Simulation summary

Fe1 In2 Si1 (P4/nmm) by r2SCAN => mass per unit volume 7.09 g/cm3, crystal binding energy relative to isolated atoms 3.60 eV/atom, density of states at the Fermi energy 0.31 per eV per atom